DFT results

We ran r2SCAN on TiP2 (P4/nmm) and found that its principal component of the electric field gradient at the titanium site is -1.60 ×10²¹ V/m², its Ti-site field-gradient asymmetry parameter is 0.00, its magnitude of the Ti quadrupole coupling constant is 9.56 MHz and its highest Ti NQR frequency is 2.05 MHz. We ran r2SCAN on trigonal Bi2CNSc4 (No. 164) and found that its principal component of the electric field gradient at the nitrogen site is -0.08 ×10²¹ V/m², its N-site field-gradient asymmetry parameter is 0.00, its magnitude of the N quadrupole coupling constant is 0.037 MHz and its highest N NQR frequency is 0.028 MHz.